First-principles data

Calculations on Sr<sub>2</sub>Pt<sub>4</sub>Zn<sub>3</sub>Ga (space group No. 21) with HSE06 hybrid DFT yield a DOS near E<sub>F</sub> (about ±0.4 eV) of 0.280 states/eV per atom.
Calculations on ZrPbO<sub>4</sub> (space group No. 109) with MACE-MPA-0 (machine-learned potential) yield a cell volume per atom of 14.1 Å3/atom.
Calculations on the (010) surface of CaYIr<sub>2</sub>Ga (space group No. 44) (8.6 Å film) with HSEsol yield a computed band-gap energy of 0.00 eV.
Calculations on the (110) surface of SnCoGe (space group F-43m) (10.4 Å film) with HSEsol (remark: doubtful) yield a DOS near E<sub>F</sub> (about ±0.2 eV) of 0.412 states/eV per atom.